Calculated properties

[SevenNet-0 (machine-learned potential)] CuAu-type PtNi: volume = 13 Å³/atom